Computed values

* Mg2HgZnS4 (space group R3m): PET-MAD-S 1.6 (machine-learned potential) elastic stiffness c44 17.51 GPa, Poisson's ratio from the Hill-averaged bulk and shear moduli 0.350, longitudinal sound velocity vl (polycrystalline) 4.647 km/s, polycrystalline transverse sound velocity 2.233 km/s, θD from elastic constants 263.9 K
* CaBeAsH (space group P3m1): MACE-MPA-0 (machine-learned potential) elastic stiffness c44 46.09 GPa, Poisson's ratio from the Hill-averaged bulk and shear moduli 0.207, longitudinal sound velocity vl (polycrystalline) 6.155 km/s, polycrystalline transverse sound velocity 3.740 km/s, θD from elastic constants 501.2 K